Calculated properties

DFT-r2SCAN predicts that a Fe substitutional on Ti in anatase titania (I41/amd) (net spin 5 μB at charge -1 and 4 μB at charge -2) (remark: one charge would lose its carrier to a band; depends on the cell's size; the host also self-traps holes; such values missed their lab check) has a FWHM at 0 K of the luminescence from hole capture by a centre of charge -2 of 0.40 eV.
HSE06 on r²SCAN+rVV10 geometries predicts that Er-substituted SrHfO3 perovskite (2 Er replacing Hf, 1 O vacancy, 8-f.u. cell) (lowest arrangement found, stress-free, space group Pm) (remark: not checked against measurements; 4f levels left out) has a calculated band-gap energy of 4.2 eV.